Simulation summary

formula	space group	system	theory	remark	calculated band gap [eV]	experimental value
SnSi$_2$Ge$_3$	Imm2	[010] axis strained uniaxially by -3%	GLLB-SC	-	0.45	-
CoMgF$_4$	Cmmm	-	HSE06 hybrid DFT	-	4.99	-
TiO$_2$(B)	C2/m	-	optB88-vdW	-	2.74	band gap = 3.0 eV (TiO2 (B), n-type)
K2Te	Fm-3m	at 2 GPa	HSE06 hybrid DFT	-	3.10	-
zinc-blende BeO	-	(111)-plane biaxial strain: +0.8%	PBE0@PBE	-	9.29	unstrained BeO (wurtzite, P63mc): band gap = 10.5 eV (approximate value)
Ni$_2$Ir$_3$Si$_{10}$	I4/mmm	-	DFT (PBE)	-	0.00	-
La$_2$Si$_2$O$_7$	P2$_1$/m	+1.5% biaxial strain parallel to (001), zero out-of-plane strain	HSE06 hybrid DFT	-	6.60	-
monoclinic Cr$_3$Se$_4$	C2/m	-	DFT (PBEsol)	-	0.00	-
RuHfBa$_2$O$_6$	P4/mmm	+1.6% biaxial strain parallel to (001), zero out-of-plane strain	HSE03	not the ground state	0.00	-
W3Mo2Si10	Fmmm	+4.5% uniaxial strain along [100]	r2SCAN meta-GGA	-	0.00	-
Sn$_2$Si$_4$C$_5$Ge	Pm	[100] axis strained uniaxially by -0.5%	DFT (PBE)	-	0.00	-
Al$_2$InBN$_4$	Pm	-	DFT (PBE)	-	1.99	-